Calculated properties

Crystal, Space group, System, Method, Calculated band gap [eV]
HfWPd2Si2, Pmn21, -, HSE06, 0.00
TiSe (11-20), "P-6m2, #187", film 8.4 angstroms in thickness, PBEsol, 0.00
FePd2Ni5, "I4/mmm, #139", -, PBEsol+DMFT, 0.00
BaCa3Pd, -, "(10-10) film, about 14 Å thick (on the ordered crystal's own axes), with Sr for the outermost Ba", HSE06, 0.00
CaGaAl2 (001), "Pnma, #62", film 11.3 angstroms in thickness, PBEsol, 0.00
CaAuAs (11-20), "P-6m2, #187", film 10.8 angstroms in thickness, r2SCAN+rVV10+SOC, 0.00
GaMoO4F (100), "P4/nmm, #129", film 6.8 angstroms in thickness, r2SCAN, 3.94
Y5InTe4, I4/m, "(001) surface, 9.1 Å film", HSE06, 0.00